First-principles data

ordered Ta0.5Nb0.5Pd in Pmma, superlattice, 1/1 stacking; PBEsol+SOC; density of states within about 0.4 eV of the Fermi energy: 0.725 states/eV per atom
CoNiGa2 in P4/mmm, 4 + 4 superlattice; r2SCAN meta-GGA; density of states within about 0.4 eV of the Fermi energy: 0.502 states/eV per atom